{"compound": "BeTe", "space_group": "F-43m", "system": "at 600 K", "method": "r2SCAN meta-GGA", "phonon thermal conductivity [W/m-K]": 37, "lattice thermal conductivity without isotope scattering [W/m-K]": 49, "lattice thermal conductivity of a polycrystal with 100 nm grains [W/m-K]": 19, "lattice thermal diffusivity (D_lat) [mm²/s]": 22, "CV per unit volume [MJ/(m³ K)]": 1.74, "anharmonic linewidth/frequency (heat-capacity-weighted, %)": 0.77}
{"compound": "CaAg2ZnF8", "space_group": "P-1", "system": "at 300 K", "method": "r2SCAN meta-GGA", "κph ∥ a [W/m-K]": 1.6, "lattice thermal conductivity along [010] [W/m-K]": 1.6, "κ_lat (c axis) [W/m-K]": 1.6}
{"compound": "BaDyFe4O7", "space_group": "P1, No. 1", "system": "300 K", "method": "r2SCAN+U", "κph ∥ a [W/m-K]": 1.0, "lattice thermal conductivity along [010] [W/m-K]": 1.4, "κ_lat (c axis) [W/m-K]": 1.2}
{"compound": "Mg2Al4Si5O18", "space_group": "Cccm", "system": "at 600 K", "method": "r2SCAN meta-GGA", "κph ∥ a [W/m-K]": 3.1, "lattice thermal conductivity along [010] [W/m-K]": 3.6, "κ_lat (c axis) [W/m-K]": 4.5}
{"compound": "BaLaAgTe2S", "space_group": "Cmcm, No. 63", "system": "600 K", "method": "r2SCAN+rVV10", "phonon thermal conductivity [W/m-K]": 0.98, "lattice thermal conductivity without isotope scattering [W/m-K]": 0.98, "lattice thermal conductivity of a polycrystal with 100 nm grains [W/m-K]": 0.81, "lattice thermal diffusivity (D_lat) [mm²/s]": 0.73, "CV per unit volume [MJ/(m³ K)]": 1.34, "anharmonic linewidth/frequency (heat-capacity-weighted, %)": 6.1}
{"compound": "defect chalcopyrite CdAl2Te4", "system": "600 K", "method": "r2SCAN+rVV10", "phonon thermal conductivity [W/m-K]": 1.7, "lattice thermal conductivity without isotope scattering [W/m-K]": 1.7, "lattice thermal conductivity of a polycrystal with 100 nm grains [W/m-K]": 1.2, "lattice thermal diffusivity (D_lat) [mm²/s]": 1.4, "CV per unit volume [MJ/(m³ K)]": 1.26, "anharmonic linewidth/frequency (heat-capacity-weighted, %)": 2.2}
{"compound": "σ-Nb2Al", "system": "300 K", "observed": "thermal conductivity 11.8 W/(m K)", "method": "r2SCAN meta-GGA", "remark": "metallic, and in good metals electrons carry most of the heat; the lattice part leaves out scattering by electrons, so may be too high", "phonon thermal conductivity [W/m-K]": 18, "lattice thermal conductivity without isotope scattering [W/m-K]": 18, "lattice thermal conductivity of a polycrystal with 100 nm grains [W/m-K]": 8.6, "lattice thermal diffusivity (D_lat) [mm²/s]": 7.9, "CV per unit volume [MJ/(m³ K)]": 2.21, "anharmonic linewidth/frequency (heat-capacity-weighted, %)": 0.65}
{"compound": "strontium aluminosilicate (SrAl2Si2O8)", "space_group": "P-3c1, No. 165", "system": "300 K", "method": "r2SCAN meta-GGA", "κph ∥ a [W/m-K]": 7.6, "lattice thermal conductivity along [010] [W/m-K]": 7.6, "κ_lat (c axis) [W/m-K]": 4.3}
{"compound": "hexagonal Li2O2", "space_group": "P63/mmc", "system": "at 300 K", "method": "r2SCAN meta-GGA", "phonon thermal conductivity [W/m-K]": 6.8, "lattice thermal conductivity without isotope scattering [W/m-K]": 6.8, "lattice thermal conductivity of a polycrystal with 100 nm grains [W/m-K]": 6.1, "lattice thermal diffusivity (D_lat) [mm²/s]": 1.8, "CV per unit volume [MJ/(m³ K)]": 3.81, "anharmonic linewidth/frequency (heat-capacity-weighted, %)": 4.0}
{"compound": "Zr2N2S", "space_group": "P63/mmc", "system": "at 600 K", "method": "r2SCAN meta-GGA", "κph ∥ a [W/m-K]": 11, "lattice thermal conductivity along [010] [W/m-K]": 11, "κ_lat (c axis) [W/m-K]": 5.5}
{"compound": "BaSr5Te6", "space_group": "C2/m, No. 12", "system": "300 K", "method": "r2SCAN+rVV10", "phonon thermal conductivity [W/m-K]": 6.6, "lattice thermal conductivity without isotope scattering [W/m-K]": 6.7, "lattice thermal conductivity of a polycrystal with 100 nm grains [W/m-K]": 4.5, "lattice thermal diffusivity (D_lat) [mm²/s]": 6.2, "CV per unit volume [MJ/(m³ K)]": 1.07, "anharmonic linewidth/frequency (heat-capacity-weighted, %)": 0.87}
{"compound": "CdZnSe2", "space_group": "I-42d", "system": "at 300 K", "method": "r2SCAN+rVV10", "κph ∥ a [W/m-K]": 5.8, "lattice thermal conductivity along [010] [W/m-K]": 5.8, "κ_lat (c axis) [W/m-K]": 5.3}
{"compound": "La(CN2)F", "space_group": "P2_1/m, No. 11", "system": "300 K", "method": "r2SCAN meta-GGA", "phonon thermal conductivity [W/m-K]": 3.2, "lattice thermal conductivity without isotope scattering [W/m-K]": 3.2, "lattice thermal conductivity of a polycrystal with 100 nm grains [W/m-K]": 2.4, "lattice thermal diffusivity (D_lat) [mm²/s]": 1.4, "CV per unit volume [MJ/(m³ K)]": 2.22, "anharmonic linewidth/frequency (heat-capacity-weighted, %)": 3.3}
{"compound": "A15 V3Ir", "system": "600 K", "method": "r2SCAN meta-GGA", "remark": "metallic, and in good metals electrons carry most of the heat; by r2SCAN, their part is 44 W/(m K) at 300 K; the lattice part leaves out scattering by electrons, so may be too high", "phonon thermal conductivity [W/m-K]": 21, "lattice thermal conductivity without isotope scattering [W/m-K]": 21, "lattice thermal conductivity of a polycrystal with 100 nm grains [W/m-K]": 14, "lattice thermal diffusivity (D_lat) [mm²/s]": 7.0, "CV per unit volume [MJ/(m³ K)]": 3.00, "anharmonic linewidth/frequency (heat-capacity-weighted, %)": 0.36}
{"compound": "AgCr(PO4)2", "space_group": "P-1", "system": "at 300 K", "method": "r2SCAN+U", "phonon thermal conductivity [W/m-K]": 6.0, "lattice thermal conductivity without isotope scattering [W/m-K]": 6.0, "lattice thermal conductivity of a polycrystal with 100 nm grains [W/m-K]": 4.4, "lattice thermal diffusivity (D_lat) [mm²/s]": 2.6, "CV per unit volume [MJ/(m³ K)]": 2.26, "anharmonic linewidth/frequency (heat-capacity-weighted, %)": 1.6}
{"compound": "Nb2S9", "space_group": "P-1, No. 2", "system": "300 K", "method": "r2SCAN+rVV10", "κph ∥ a [W/m-K]": 2.6, "lattice thermal conductivity along [010] [W/m-K]": 2.2, "κ_lat (c axis) [W/m-K]": 2.2}